DFT results

amorphous 1:3:2 indium-gallium-zinc oxide, Zn atom (bonded to 5 O; 3.60 Å from the defect) at an O vacancy with one H 3.9 Å away (charge -1; as H on metal; the missing O was bonded to 2 Ga and 1 Zn; the metals nearest to the vacant site are Zn at 1.2 Å, Ga at 1.8 Å, Ga at 2.2 Å, Zn at 3.1 Å and Zn at 3.6 Å)
functional: r2SCAN
remark: not checked against measurements; a learned potential made the glass; metals trap two of the electrons, and in HSE06 such forms are almost never as stable as charge +1; includes a lasting rearrangement of the glass; without the cell's charged background, about 0.2 eV higher per unit of positive charge; with the core hole its sign may differ
initial-state Zn 1s binding energy relative to the average for zinc in the defect-free film: 0.35 eV
ΔEB(Zn 1s, initial state) with respect to the same site in the defect-free cell: -0.02 eV

W-substituted cubic SrTiO3 (Pm-3m) ([W] = 2.1×10²¹ cm⁻³, 12.5% of Ti sites), periodic charge-neutral doping, pristine r2SCAN lattice constants, SOC not included
functional: LAK on r2SCAN geometries
remark: not checked against measurements
change in VBM energy due to doping, with the host atom cores as reference: -0.241 eV
unfolded weight at the valence band edge Ev: 99 %
tungsten character of the valence band edge: 0.0 %
CBM energy of the doped crystal relative to the pristine CBM, after alignment at the host cores: -0.177 eV
unfolded spectral weight of the conduction band minimum: 70 %
W character of the CBM: 29 %

Hf(HCl)(NH)Cl3* dissociation into Hf(NH)Cl3* and HCl* on the Hf/N-terminated HfN(100) surface
functional: optB88-vdW//rev-vdW-DF2
remark: the same calculation in rev-vdW-DF2 missed its lab check; freeing the products takes more than this barrier; only an estimate, as no saddle converged; a reactant or product has no intact minimum
activation energy from the adsorbed reactant: 0.26 eV

the reaction N2H4* → NH2NH* + H* on Ru(0001) precovered with 1.3 chd per nm², 1.59 nm² cell, chd: 1,3-cyclohexadiene
functional: r2SCAN+rVV10//rev-vdW-DF2
remark: not checked against measurements; the search may have missed a lower arrangement of the layer
ΔrE for separately adsorbed species: -0.92 eV

(100)-(2×1) Si0.5Ge0.5 with one Cl on each dimer atom, etch step Cl(g) → Cl (on its neighbour Si), with none of the surface's bonds parted (the first reaction of Cl• near the Si-Si back bond of (*Ge)(*GeCl)(*Si)SiCl), in-plane supercell area: 1.22 nm2
functional: RPBE//r2SCAN+rVV10
remark: not checked against measurements; its electronic state is in doubt; one random arrangement of the alloy; without the halogen atom's spin-orbit coupling
ΔE_rxn (separated reactants → product): -0.97 eV

NH-decorated O vacancy near the interface of amorphous SiO2 on a β-Ga2O3(-201) substrate, interface 1, 1.0 Å deep in β-Ga2O3
functional: HSE06
remark: one site in one model; shallow levels aren't counted; the passivant doesn't stay bonded at the defect
equilibrium charge state for EF at EV of β-Ga2O3: 1 e
stable charge with the Fermi level at the CBM of β-Ga2O3: 0.00 e

V_O+NH defect near the interface of monoclinic-phase HfO2(001) on amorphous SiO2, 0.7 Å from interface 1, on the monoclinic HfO2 side
functional: HISS
remark: one site in one model; shallow levels aren't counted; the passivant doesn't stay bonded at the defect; the defect moves or rebonds away from this site; includes a wider rearrangement of the stack; a more oxidized form may be more stable
q_stable at EF = E_VBM of monoclinic HfO2: 6 e
most stable charge state with the Fermi level at the conduction-band minimum of monoclinic HfO2: -2 e

Ta_Mo defect in freestanding single-layer 2H-MoS2 at −2% biaxial strain
functional: HSE06
remark: the spin is unsure; such sites, shapes and spins missed their lab check
total spin magnetization for charge state +1: 2 Bohr magnetons

zinc blende Al0.75Sc0.25N with Zn on 8.33% of the cation sites and Hf on 8.33% of the cation sites, stress-free, one quasi-random Al28Sc12Hf4Zn4N48 cell
functional: HSE06 on r2SCAN+rVV10 geometries
remark: not checked against measurements
valence band offset relative to the wurtzite phase (anion-aligned): 0.01 eV
ΔEc relative to wurtzite (anion-aligned): -0.30 eV

bare GaP(110), etch step CF3I(g) → CF2 (on 1 Ga) + F (on 1 Ga) + I (on 1 P) (CF3I breaking its C-I bond), 1.25 nm² cell
functional: HSE06-D3(BJ)//r2SCAN+rVV10
remark: not checked against measurements
activation barrier relative to the adsorbed state: 1.55 eV
ETS relative to the separated reactants: 0.80 eV
reverse barrier: 1.25 eV
largest cumulative energy rise between any state and a later one on the reaction pathway: 1.55 eV

amorphous Ga-Zn oxide (Ga:Zn = 1:5), O atom (bonded to 1 Ga and 3 Zn; 3.19 Å from the defect) at interstitial H (charge -1; as a hydroxyl; nearest metals Zn at 2.4 Å, Zn at 2.4 Å, Zn at 2.5 Å, Ga at 2.6 Å and Zn at 2.8 Å)
functional: LAK on r2SCAN geometries
remark: such values missed their lab check; a learned potential made the glass; metals trap two of the electrons, and in HSE06 such forms are almost never as stable as charge +1; the sign means little, as η is near 1
electric quadrupole coupling constant C_Q of the O-17 nucleus: 2.78 MHz

anatase titanium(IV) oxide (I41/amd), nitrogen-for-oxygen substitution (N_O), M_tot = 1 μ_B at q = +2, M_tot = 0 μ_B at q = +1, metastable state at q = +2
functional: HISS
remark: one charge is never the lowest (negative U)
configuration-coordinate difference ΔQ between the q = +2 and q = +1 equilibrium geometries: 2.94 amu^½ Å
maximum atomic displacement between charge states +2 and +1: 0.25 Å